DFT results

4H-SiC in P63mc, Be on Si's site next to S on C's site, 4H polytype, charge +1, spin 1/2, on the hexagonal site of Si and the quasi-cubic site of C, about C1 symmetry, nucleus: C with 4 Si at 1.88 to 1.90 Å, 2.97 Å from the atom with the most spin by DD-PBE0 on HSE06 geometries -> ¹³C Fermi contact term a 9.83 MHz, b(¹³C) (where A∥ = a + 2b) 7.88 MHz, spin density integrated over the atom's Voronoi cell 0.071 electrons
C in Fd3̄m, cubic, N_C-N_C complex, charge +1, spin 1/2, about D3d symmetry, nucleus: C with 1 N at 1.48 Å and 3 C at 1.53 to 1.55 Å, 1.48 Å from the atom with the most spin, mean of 6 alike by DD-PBE0 on HSE06 geometries -> ¹³C Fermi contact term a -12.0 MHz, b(¹³C) (where A∥ = a + 2b) 1.35 MHz, spin density integrated over the atom's Voronoi cell -0.004 electrons